Calculated properties

We ran PBEsol (partly with r2SCAN force constants) + T-matrix on interstitial Zn in 4H-SiC (P63mc) (4H polytype, charge +2) (remark: not checked against measurements; the defect's scattering is probably a little low; a weak resonance can come from the cell's size) and found that its resonance frequency for phonon scattering is 5.1 THz.